Computed values

ωB97M-V without VV10//ωB97X-D3(BJ) predicts that gaseous InF2Cl (name: chlorodifluoroindium) (remark: not checked against measurements) has an isotropic static electronic polarizability of 6.71 Å^3.